DFT results

With r2SCAN+rVV10//rev-vdW-DF2, we obtain for the reaction CCHCCCHCHCC* → CHCCCHCHCC* + C* on Rh(100) (remark: not checked against measurements) a ΔE_r (each adsorbed species calculated separately) of -0.80 eV.
Calculations on the reaction BH3* → BH2* + H* on Ir(111) precovered with 2.5 Me-amd per nm² (1.61 nm² cell, Me-amd: N,N'-dimethylacetamidinate) with RPBE//rev-vdW-DF2 (remark: not checked against measurements) yield a ΔE_r (each adsorbed species calculated separately) of 0.35 eV.